DFT results

formula	space group	system	method	remark	cleavage energy [J/m²]
NiTiO2Br2	Pmm2	sheet, 2 layers	LDA+U	-	0.30
rhombohedral bismuth selenide	-	sheet, layer number N = 1	PET-OMat-S+D3(BJ) (machine-learned potential)	-	0.36
beta-indium monoselenide	-	sheet, 2 ML	PBE+D3(BJ)	-	0.30
ordered MoS1.5Se0.5	No. 12	sheet, 2 ML	LDA	-	0.30
carbon (C)	No. 166	sheet, 3 ML	LDA	-	0.15
alpha-tin monoxide	No. 129	sheet, layer number N = 1	LDA	-	0.59
Mo3S4SeTe	No. 8	sheet, 2 ML	PBE+D3(BJ)	-	0.58
InSb3Se3Te3	No. 8	sheet, 2 ML	PBE+D3(BJ)	-	0.45
copper indium telluride (CuInTe2)	No. 115	sheet, 5 ML	PBE+D3(BJ)	-	0.50
vanadium(III) oxychloride (VOCl)	No. 59	sheet, layer number N = 1	PBE+D3(BJ)	-	0.26
GST124 (GeSb2Te4)	No. 160	sheet, 2 ML	r2SCAN+rVV10	-	0.35
2H-SnS2	P-3m1	sheet, 3 layers	PET-MAD-S 1.6+D3(BJ) (machine-learned potential)	-	0.31
HfSSe	No. 8	sheet, layer number N = 1	PET-OMat-S+D3(BJ) (machine-learned potential)	-	0.40
orthorhombic germanium monosulfide	No. 62	sheet, 4 ML	rVV10	-	0.52
1T-hafnium disulfide	No. 164	sheet, layer number N = 1	PET-OMat-S+D3(BJ) (machine-learned potential)	-	0.40
ordered Sn0.5Ge0.5Se	No. 26	sheet, 3 ML	rVV10	doubtful	0.57
HfZrTaSe6	Cm	sheet, 1 layer	PBE+D3(BJ)	-	0.51
GeSe6Sn2	No. 162	sheet, layer number N = 1	PBEsol+D3(BJ)	-	0.59
NbSSe	No. 160	sheet, 4 ML	PBE+D3(BJ)	-	0.62
ordered GaSe0.875S0.125	No. 8	sheet, layer number N = 1	PBE+D3(BJ)	doubtful	0.31
CdCl2	R-3m	sheet, 5 layers	revPBE+D3(BJ)	-	0.29
ordered Hf0.5Zr0.5S2	No. 12	sheet, layer number N = 1	SevenNet-l3i5+D3(BJ) (machine-learned potential)	-	0.38
Se2SnZn	No. 160	sheet, 3 ML	SevenNet-l3i5+D3(BJ) (machine-learned potential)	-	0.38
WMo2S4Se2	Cm	sheet, 2 layers	PBE+D3(BJ)	-	0.56